We ran HSE on Ba4Bi3SbZn2 (Cm, No. 8) and found that its Ba2ZnBi2–Ba2ZnSb2 mixing energy (Cmc21 endmembers as reference) is 0.277 meV atom⁻¹.